Calculated properties

| Crystal | Case | Functional | Remark | Segregation energy relative to a substitutional site in bulk Mo (negative = favorable segregation) [eV] |
|---|---|---|---|---|
| Zn segregated at the Σ5 (210)[001] symmetric tilt grain boundary in bcc Mo | one Mo atom replaced by solute per 0.89 nm² of GB, 2.3 Å from the boundary plane | r²SCAN | this method missed its lab check | -0.38 |